Computed values

* LaIrAl4Si2 (space group P4/mmm): DFT-r2SCAN electrons per atom (filled shells, Al 3p) 2.0, band centre from the Fermi level (filled shells, Al 3p) -4.13 eV, electrons per atom (filled shells, Si 3p) 2.9, band centre from the Fermi level (filled shells, Si 3p) -3.76 eV
* MoZn (space group P21/m): DFT-r2SCAN electrons per atom (filled shells, Mo 4d) 5.5, band centre from the Fermi level (filled shells, Mo 4d) -2.50 eV, electrons per atom (filled shells, Zn 3d) 9.9, band centre from the Fermi level (filled shells, Zn 3d) -7.56 eV
* Rh5Zn6 (space group Immm): DFT-r2SCAN electrons per atom (filled shells, Rh 4d) 8.8, band centre from the Fermi level (filled shells, Rh 4d) -1.96 eV, electrons per atom (filled shells, Zn 3d) 10, band centre from the Fermi level (filled shells, Zn 3d) -6.79 eV
* AgBr2 (space group C2/m): r2SCAN+rVV10 electrons per atom (filled shells, Ag 4d) 9.7, band centre from the Fermi level (filled shells, Ag 4d) -3.57 eV, electrons per atom (filled shells, Br 4p) 5.3, band centre from the Fermi level (filled shells, Br 4p) -2.58 eV
* Sc4Rh2Pt (space group R-3m): DFT-r2SCAN electrons per atom (filled shells, Sc 3d) 1.8, band centre from the Fermi level (filled shells, Sc 3d) -2.15 eV, electrons per atom (filled shells, Rh 4d) 8.5, band centre from the Fermi level (filled shells, Rh 4d) -2.67 eV, electrons per atom (filled shells, Pt 5d) 9.0, band centre from the Fermi level (filled shells, Pt 5d) -3.99 eV
* NaIn3Cl4 (space group Pmn21): r2SCAN+rVV10 electrons per atom (filled shells, In 5s) 1.7, band centre from the valence band top (filled shells, In 5s) -3.13 eV, electrons per atom (filled shells, In 5p) 1.0, electrons per atom (filled shells, Cl 3p) 5.5, band centre from the valence band top (filled shells, Cl 3p) -3.56 eV
* Sc3CoGa5 (space group P-62m): DFT-r2SCAN electrons per atom (filled shells, Sc 3d) 1.8, band centre from the Fermi level (filled shells, Sc 3d) -1.73 eV, electrons per atom (filled shells, Co 3d) 8.0, band centre from the Fermi level (filled shells, Co 3d) -1.26 eV, electrons per atom (filled shells, Ga 4s) 1.0, band centre from the Fermi level (filled shells, Ga 4s) -6.81 eV
* Tl8NpSe6 (space group R-3): r2SCAN+rVV10 electrons per atom (filled shells, Tl 6s) 1.8, band centre from the valence band top (filled shells, Tl 6s) -4.61 eV, electrons per atom (filled shells, Tl 6p) 1.1, electrons per atom (filled shells, Np 6d) 2.3, electrons per atom (filled shells, Np 5f) 4.0, band centre from the valence band top (filled shells, Np 5f) -0.88 eV
* Ba2Cu12Zn5 (space group R-3m): DFT-r2SCAN electrons per atom (filled shells, Ba 5p) 6.0, band centre from the Fermi level (filled shells, Ba 5p) -13.31 eV, electrons per atom (filled shells, Cu 3d) 9.8, band centre from the Fermi level (filled shells, Cu 3d) -3.03 eV, electrons per atom (filled shells, Zn 3d) 10, band centre from the Fermi level (filled shells, Zn 3d) -7.65 eV
* Pd15PtSn4 (space group P4/mmm): DFT-r2SCAN electrons per atom (filled shells, Sn 5p) 2.4, band centre from the Fermi level (filled shells, Sn 5p) -4.32 eV
* GdBi4O8 (space group Cm): DFT-r2SCAN electrons per atom (filled shells, Gd 5d) 1.1, band centre from the Fermi level (filled shells, Gd 5d) -3.52 eV, electrons per atom (filled shells, Gd 4f) 7.1, band centre from the Fermi level (filled shells, Gd 4f) -3.46 eV, electrons per atom (filled shells, Bi 6s) 1.7, band centre from the Fermi level (filled shells, Bi 6s) -9.05 eV
* LaIrZnGe2 (space group I-4m2): DFT-r2SCAN electrons per atom (filled shells, La 5d) 2.3, band centre from the Fermi level (filled shells, La 5d) -2.59 eV, electrons per atom (filled shells, La 4f) 0.2, band centre from the Fermi level (filled shells, La 4f) -1.85 eV, electrons per atom (filled shells, Ir 5d) 8.2, band centre from the Fermi level (filled shells, Ir 5d) -2.58 eV
* CoGa2TiO6 (space group R3): r2SCAN+U electrons per atom (filled shells, Co 3d) 7.2, band centre from the valence band top (filled shells, Co 3d) -2.29 eV, electrons per atom (filled shells, Ga 4s) 0.5, band centre from the valence band top (filled shells, Ga 4s) -6.47 eV, electrons per atom (filled shells, Ga 4p) 0.7, band centre from the valence band top (filled shells, Ga 4p) -4.54 eV
* MgSiF6 (space group P-31c): DFT-r2SCAN electrons per atom (filled shells, Si 3p) 0.6, band centre from the valence band top (filled shells, Si 3p) -4.25 eV, electrons per atom (filled shells, F 2p) 5.7, band centre from the valence band top (filled shells, F 2p) -1.94 eV
* MgZnGa3 (space group P21/m): DFT-r2SCAN electrons per atom (filled shells, Zn 3d) 9.9, band centre from the Fermi level (filled shells, Zn 3d) -7.90 eV, electrons per atom (filled shells, Ga 4s) 1.3, band centre from the Fermi level (filled shells, Ga 4s) -6.14 eV, electrons per atom (filled shells, Ga 4p) 2.4, band centre from the Fermi level (filled shells, Ga 4p) -3.90 eV
* Cs3In2H4 (space group C2/c): r2SCAN+rVV10 electrons per atom (filled shells, Cs 5p) 6.0, band centre from the Fermi level (filled shells, Cs 5p) -10.12 eV, electrons per atom (filled shells, In 5s) 1.3, band centre from the Fermi level (filled shells, In 5s) -5.33 eV, electrons per atom (filled shells, In 5p) 2.2, band centre from the Fermi level (filled shells, In 5p) -2.31 eV
* W2Mo3 (space group I4/mmm): DFT-r2SCAN electrons per atom (filled shells, W 5d) 4.8, band centre from the Fermi level (filled shells, W 5d) -3.13 eV, electrons per atom (filled shells, Mo 4d) 5.2, band centre from the Fermi level (filled shells, Mo 4d) -3.08 eV
* NdAl3(BO3)4 (space group C2/c): DFT-r2SCAN electrons per atom (filled shells, Nd 5d) 1.1, band centre from the valence band top (filled shells, Nd 5d) -3.01 eV, electrons per atom (filled shells, Al 3p) 0.7, band centre from the valence band top (filled shells, Al 3p) -4.59 eV, electrons per atom (filled shells, B 2p) 1.0, band centre from the valence band top (filled shells, B 2p) -4.74 eV
* Cs2CdSnF6 (space group P4/mmm): DFT-r2SCAN electrons per atom (filled shells, Cs 5p) 5.9, band centre from the valence band top (filled shells, Cs 5p) -8.80 eV, electrons per atom (filled shells, Cd 4d) 9.9, band centre from the valence band top (filled shells, Cd 4d) -8.71 eV, electrons per atom (filled shells, Sn 5s) 1.8, band centre from the valence band top (filled shells, Sn 5s) -4.58 eV
* Zn3Te2Se (space group Cc): r2SCAN+rVV10 electrons per atom (filled shells, Se 4p) 5.2, band centre from the valence band top (filled shells, Se 4p) -2.98 eV
* SrBiF7 (space group P21/m): DFT-r2SCAN electrons per atom (filled shells, Bi 6s) 0.9, band centre from the valence band top (filled shells, Bi 6s) -8.00 eV, electrons per atom (filled shells, Bi 6p) 0.8, band centre from the valence band top (filled shells, Bi 6p) -3.62 eV, electrons per atom (filled shells, F 2p) 5.6, band centre from the valence band top (filled shells, F 2p) -1.46 eV
* FePd6Ag (space group P4/mmm): DFT-r2SCAN electrons per atom (filled shells, Fe 3d) 6.3, band centre from the Fermi level (filled shells, Fe 3d) -3.99 eV, electrons per atom (filled shells, Pd 4d) 9.3, band centre from the Fermi level (filled shells, Pd 4d) -2.63 eV, electrons per atom (filled shells, Ag 4d) 9.8, band centre from the Fermi level (filled shells, Ag 4d) -4.35 eV
* VSe2 (space group C2/m): r2SCAN+rVV10 electrons per atom (filled shells, V 3d) 3.8, band centre from the Fermi level (filled shells, V 3d) -2.40 eV, electrons per atom (filled shells, Se 4p) 4.4, band centre from the Fermi level (filled shells, Se 4p) -3.15 eV
* SrCeV2O8 (space group I-4m2): DFT-r2SCAN electrons per atom (filled shells, O 2p) 4.8, band centre from the valence band top (filled shells, O 2p) -1.78 eV
* Co6AlGe (space group P4/mmm): DFT-r2SCAN electrons per atom (filled shells, Ge 4p) 3.2, band centre from the Fermi level (filled shells, Ge 4p) -4.99 eV
* TlMnSe2 (space group R-3m): DFT-r2SCAN electrons per atom (filled shells, Tl 6s) 1.8, band centre from the Fermi level (filled shells, Tl 6s) -5.08 eV, electrons per atom (filled shells, Tl 6p) 1.1, electrons per atom (filled shells, Mn 3d) 5.3, band centre from the Fermi level (filled shells, Mn 3d) -3.45 eV, electrons per atom (filled shells, Se 4p) 4.7
* GdRh3 (space group P63/mmc): DFT-r2SCAN electrons per atom (filled shells, Gd 5d) 2.0, band centre from the Fermi level (filled shells, Gd 5d) -2.50 eV, electrons per atom (filled shells, Gd 4f) 7.1, band centre from the Fermi level (filled shells, Gd 4f) -4.86 eV, electrons per atom (filled shells, Rh 4d) 8.2, band centre from the Fermi level (filled shells, Rh 4d) -2.57 eV
* SrIr2P2 (space group P3221): DFT-r2SCAN electrons per atom (filled shells, Ir 5d) 8.1, band centre from the valence band top (filled shells, Ir 5d) -3.59 eV, electrons per atom (filled shells, P 3p) 3.7, band centre from the valence band top (filled shells, P 3p) -4.85 eV
* CeAg3I8 (space group R-3m): r2SCAN+rVV10 electrons per atom (filled shells, Ag 4d) 9.8, band centre from the Fermi level (filled shells, Ag 4d) -3.22 eV, electrons per atom (filled shells, Ce 5d) 2.1, electrons per atom (filled shells, Ce 4f) 1.1, band centre from the Fermi level (filled shells, Ce 4f) -1.10 eV, electrons per atom (filled shells, I 5p) 5.3
* B2 LuZn (space group Pm-3m): DFT-r2SCAN electrons per atom (filled shells, Lu 5d) 2.6, band centre from the Fermi level (filled shells, Lu 5d) -2.10 eV, electrons per atom (filled shells, Lu 4f) 14, band centre from the Fermi level (filled shells, Lu 4f) -5.19 eV, electrons per atom (filled shells, Zn 3d) 9.9, band centre from the Fermi level (filled shells, Zn 3d) -7.33 eV
* Rb2KTaSe4 (space group I-42m): r2SCAN+rVV10 electrons per atom (filled shells, Rb 4p) 6.0, band centre from the valence band top (filled shells, Rb 4p) -10.35 eV, electrons per atom (filled shells, K 3p) 6.0, band centre from the valence band top (filled shells, K 3p) -13.24 eV, electrons per atom (filled shells, Ta 5d) 3.6, electrons per atom (filled shells, Se 4p) 4.8
* Cm2Cu2I (space group P-6m2): r2SCAN+rVV10 electrons per atom (filled shells, I 5p) 5.2, band centre from the Fermi level (filled shells, I 5p) -5.03 eV